RPBE + defect scattering theory gives an interstitial fluorine atom (Fᵢ) in TiSi₂ (titanium disilicide) (Cmcm) (remark: not checked against measurements) an orientationally averaged specific residual resistivity (dilute limit) of 46.3 μΩ cm per at.%.
transition-state theory on RPBE//r²SCAN+rVV10 predicts that the reaction O-H* + O-BCl2* → (O)2BCl* + HCl (later ligand exchange; following O-H* + BCl3 → O-BCl2* + HCl; the grafted B is bonded to one O of the surface) on α-cristobalite SiO₂(101) with single silanols (one OH per surface Si) at 4.9 per nm² (surface supercell of 1.63 nm²) (remark: r2SCAN+rVV10 missed its lab check on barriers) has a log k (base 10, s⁻¹), 100 °C of -3.4, a log k (base 10, s⁻¹), 200 °C of -0.5, a log k (base 10, s⁻¹), 300 °C of 1.4 and a log k (base 10, s⁻¹), 400 °C of 2.8.